DFT results

When Sr2YPdO6 [P21/c, no. 14] is calculated with DFT (r2SCAN), the mean net atomic charge of Sr from Bader analysis is 1.62 e, the mean net atomic charge of Y from Bader analysis is 2.17 e, the mean net atomic charge of Pd from Bader analysis is 1.66 e and the mean net atomic charge of O from Bader analysis is -1.18 e. When Ti2Ir2GaAl [P-6m2] is calculated with DFT (r2SCAN), the mean net atomic charge of Ti from Bader analysis is 1.35 e, the mean net atomic charge of Ir from Bader analysis is -2.37 e, the mean net atomic charge of Ga from Bader analysis is 0.24 e and the mean net atomic charge of Al from Bader analysis is 1.79 e. When La3RhGa3Ge2 [P-62m, no. 189] is calculated with DFT (r2SCAN), the mean net atomic charge of La from Bader analysis is 1.40 e, the mean net atomic charge of Rh from Bader analysis is -1.12 e, the mean net atomic charge of Ga from Bader analysis is -0.14 e and the mean net atomic charge of Ge from Bader analysis is -1.33 e. We ran DFT (r2SCAN) on ordered TaGa0.5Al0.5 [Cmcm, no. 63] and found that its mean net atomic charge of Ta from Bader analysis is 0.41 e, its mean net atomic charge of Ga from Bader analysis is -1.28 e and its mean net atomic charge of Al from Bader analysis is 0.47 e. When CdUF6 [Fm-3m, no. 225] is calculated with r2SCAN+U, the mean net atomic charge of Cd from Bader analysis is 1.57 e, the mean net atomic charge of U from Bader analysis is 2.89 e and the mean net atomic charge of F from Bader analysis is -0.74 e. We ran r2SCAN+U on Na3V(SO4)3 [P-1, no. 2] and found that its mean net atomic charge of Na from Bader analysis is 0.91 e, its mean net atomic charge of V from Bader analysis is 2.07 e, its mean net atomic charge of S from Bader analysis is 4.09 e and its mean net atomic charge of O from Bader analysis is -1.42 e. We ran r2SCAN+U on Gd2MgCrO6 [P-1] and found that its mean net atomic charge of Gd from Bader analysis is 2.15 e, its mean net atomic charge of Mg from Bader analysis is 1.75 e, its mean net atomic charge of Cr from Bader analysis is 2.08 e and its mean net atomic charge of O from Bader analysis is -1.36 e. When TaNb2B2 [P4/mbm, no. 127] is calculated with DFT (r2SCAN), the mean net atomic charge of Ta from Bader analysis is 0.57 e, the mean net atomic charge of Nb from Bader analysis is 1.01 e and the mean net atomic charge of B from Bader analysis is -1.30 e. We ran DFT (r2SCAN) on Sr3In2Ga9 [Immm] and found that its mean net atomic charge of Sr from Bader analysis is 1.33 e, its mean net atomic charge of In from Bader analysis is -0.15 e and its mean net atomic charge of Ga from Bader analysis is -0.41 e. When Mg3RuPd2Ga3 [P-62m, no. 189] is calculated with DFT (r2SCAN), the mean net atomic charge of Mg from Bader analysis is 1.59 e, the mean net atomic charge of Ru from Bader analysis is -1.28 e, the mean net atomic charge of Pd from Bader analysis is -1.57 e and the mean net atomic charge of Ga from Bader analysis is -0.12 e. When BaBSe3 [C2/m, no. 12] is calculated with r2SCAN+rVV10, the mean net atomic charge of Ba from Bader analysis is 1.49 e, the mean net atomic charge of B from Bader analysis is 0.90 e and the mean net atomic charge of Se from Bader analysis is -0.79 e. When SrTa2N4 [Cmcm, no. 63] is calculated with DFT (r2SCAN), the mean net atomic charge of Sr from Bader analysis is 1.49 e, the mean net atomic charge of Ta from Bader analysis is 2.59 e and the mean net atomic charge of N from Bader analysis is -1.67 e. We ran DFT (r2SCAN) on Ca2Ir5B4 [Fmmm, no. 69] and found that its mean net atomic charge of Ca from Bader analysis is 1.44 e, its mean net atomic charge of Ir from Bader analysis is -0.63 e and its mean net atomic charge of B from Bader analysis is 0.07 e. When WCoRuIr [Pmmm, no. 47] is calculated with DFT (r2SCAN), the mean net atomic charge of W from Bader analysis is 1.05 e, the mean net atomic charge of Co from Bader analysis is 0.07 e, the mean net atomic charge of Ru from Bader analysis is -0.25 e and the mean net atomic charge of Ir from Bader analysis is -0.87 e. We ran DFT (r2SCAN) on CaInGa3 [Pmn21, no. 31] and found that its mean net atomic charge of Ca from Bader analysis is 1.36 e, its mean net atomic charge of In from Bader analysis is -0.31 e and its mean net atomic charge of Ga from Bader analysis is -0.35 e. We ran DFT (r2SCAN) on HfTiAs [I4/mmm, no. 139] and found that its mean net atomic charge of Hf from Bader analysis is 1.23 e, its mean net atomic charge of Ti from Bader analysis is 0.74 e and its mean net atomic charge of As from Bader analysis is -1.97 e. We ran DFT (r2SCAN) on CaMgRh4 [F-43m, no. 216] and found that its mean net atomic charge of Ca from Bader analysis is 1.34 e, its mean net atomic charge of Mg from Bader analysis is 1.60 e and its mean net atomic charge of Rh from Bader analysis is -0.74 e. We ran DFT (r2SCAN) on MgIn2Al [P4mm, no. 99] and found that its mean net atomic charge of Mg from Bader analysis is 1.44 e, its mean net atomic charge of In from Bader analysis is -0.35 e and its mean net atomic charge of Al from Bader analysis is -0.75 e. When Mg2In3Ga4 [C2/c, no. 15] is calculated with DFT (r2SCAN), the mean net atomic charge of Mg from Bader analysis is 1.49 e, the mean net atomic charge of In from Bader analysis is -0.35 e and the mean net atomic charge of Ga from Bader analysis is -0.48 e. When La3Fe2Sn7 [Cmmm] is calculated with DFT (r2SCAN), the mean net atomic charge of La from Bader analysis is 1.42 e, the mean net atomic charge of Fe from Bader analysis is -0.18 e and the mean net atomic charge of Sn from Bader analysis is -0.56 e. When Ca4Al2N [I41/amd, no. 141] is calculated with DFT (r2SCAN), the mean net atomic charge of Ca from Bader analysis is 1.31 e, the mean net atomic charge of Al from Bader analysis is -1.59 e and the mean net atomic charge of N from Bader analysis is -2.07 e. When ScZrCu [I4mm, no. 107] is calculated with DFT (r2SCAN), the mean net atomic charge of Sc from Bader analysis is 1.25 e, the mean net atomic charge of Zr from Bader analysis is 0.15 e and the mean net atomic charge of Cu from Bader analysis is -1.40 e. When Ca2AgSn2 [C2/m, no. 12] is calculated with DFT (r2SCAN), the mean net atomic charge of Ca from Bader analysis is 1.38 e, the mean net atomic charge of Ag from Bader analysis is -0.72 e and the mean net atomic charge of Sn from Bader analysis is -1.02 e. When Sc6CuGa5 [Cmmm] is calculated with DFT (r2SCAN), the mean net atomic charge of Sc from Bader analysis is 1.41 e, the mean net atomic charge of Cu from Bader analysis is -1.18 e and the mean net atomic charge of Ga from Bader analysis is -1.45 e.